Calculated properties

r2SCAN meta-GGA run on NiPt3Ag2Cu2Al8 [Fmm2] finished: V/N = 14.5 Å3/atom
DFT (PBEsol) run on Al6Fe5Mn [Cmmm, #65], (010) facet, film thickness 18.2 Å finished: E_vac − EF = 4.60 eV
mBEEF run on LiMnO5P [P-1, #2], neutral Mn vacancy (site 2 of 2), 32-atom supercell (remark: doubtful) finished: largest on-site spin moment = 2.605 μB
r2SCAN+D3(BJ)+SOC run on MoSSe [R3m, #160], 2D slab, 1-layer slab finished: conduction-band effective mass = 0.48 m_e
vdW-DF3-opt2 run on RhTi7 [Immm, #71] finished: N(E) within ~0.2 eV of EF = 1.408 states/eV per atom
BLYP run on CN2VW2 [P-6m2, #187], neutral vanadium vacancy, pure-element reservoirs, 24-atom supercell (remark: doubtful: it includes the strain energy of another functional's geometry) finished: E_form = 1.84 eV
DFT (PBEsol) run on cotunnite-type CaF2, W incorporated on the Ca sublattice, 1 out of 8 finished: net spin magnetisation per cell = 4.001 μB, largest on-site spin moment = 2.864 μB
DFT-LDA run on CIn5N2P2 [C2/m, #12] (remark: doubtful: it includes the strain energy of another functional's geometry) finished: enthalpy of mixing ΔH_mix from the I4/m end members In5CN4 and In5CP4 = 122.1 meV per atom
DFT (PBEsol) run on Cl2FrK [R-3m, #166], (11-20) facet, film thickness 4.7 Å finished: E_vac − E_VBM = 5.89 eV
DFT (PBEsol) run on Sc3In2AlN6 [P2/m] finished: calculated width of the largest electronic gap close to EF = 0.913 eV, calculated ε(lowest unoccupied) − ε(highest occupied) = 0.913 eV
MACE-MPA-0 (machine-learned potential) run on Cu4Ru4V [I4/mmm, #139] (remark: doubtful: the cell and its end members may not have kept one structure) finished: enthalpy of mixing ΔH_mix from the I4/mmm end members VRu8 and VCu8 = 109.4 meV per atom
HSE06 hybrid DFT run on fluorite-type NiSi2, Mo incorporated on the Ni sublattice, 1 out of 16 (remark: doubtful) finished: N(E) within ~0.4 eV of EF = 0.213 states/eV per atom
HSE06 hybrid DFT run on MoTi [Pmmn, #59], neutral Ti vacancy (next to 8 Mo and 6 Ti), 32-atom supercell finished: N(E) within ~0.4 eV of EF = 0.746 states/eV per atom
SevenNet-0 (machine-learned potential) run on kesterite-type Cu2GeS4Zn, Mn incorporated on the Cu sublattice (site 1 of 2), 1 out of 8 finished: substitution energy E_sub = -0.21 eV
TM run on NiAgCu2 [I4/mmm] finished: N(E) within ~0.2 eV of EF = 0.462 states/eV per atom, mean Fermi velocity ⟨vF⟩ = 5.472 10⁵ m/s
r2SCAN+SOC run on Al11RuY [P-1, #2], neutral Al vacancy (next to 8 Al and 2 Ru), pure-element reservoirs, 26-atom supercell (remark: doubtful: it includes the strain energy of another functional's geometry) finished: E_form = 0.49 eV
BLYP run on Pd8SSi2 [P-1, #2], neutral Pd vacancy (13-fold site), pure-element reservoirs, 33-atom supercell (remark: doubtful: it includes the strain energy of another functional's geometry) finished: E_form = -0.07 eV
optB88-vdW run on Mo3Te8V [Imm2, #44], neutral Mo antisite on the Te site (site 3 of 4), pure-element reservoirs, 24-atom supercell (remark: doubtful: it includes the strain energy of another functional's geometry) finished: E_form = 3.75 eV
HSE06 hybrid DFT run on ordered Sc3.5Ga1.5N [Cmmm, #65], neutral Sc vacancy (site 1 of 4), 24-atom supercell finished: N(E) within ~0.4 eV of EF = 0.360 states/eV per atom
r2SCAN meta-GGA run on Re3S4TaTe4 [R3m, #160], Sb incorporated on the Ta sublattice, 1 out of 4 finished: unit cell dimension a = 7.109 Å, lattice constant c = 18.84 Å, mean dopant-site bond length (CN = 3) = 2.662 Å, relative variation of the volume per atom = 2.517 %
rMS-RPBEl run on AlGa3P2Sb2 [Amm2, #38], neutral Al vacancy, 32-atom supercell finished: calculated ε(lowest unoccupied) − ε(highest occupied) = 0.000 eV
r2SCAN+rVV10 run on AsS2Y3 [P-3m1, #164], (10-10) facet, film thickness 13.6 Å finished: N(E) within ~0.2 eV of EF = 0.373 states/eV per atom
HSE06 hybrid DFT run on Cs2F6Pb [P-3m1, #164], (11-20) facet, film thickness 6.4 Å finished: electron affinity (EA) = 3.14 eV
DFT-LDA run on Ga5Ir6Ni, (001)-oriented film, ≈13-Å-thick layer, film plane {110} in the underlying cubic frame, outermost Ga exchanged for Al (remark: doubtful) finished: E_vac − EF = 5.29 eV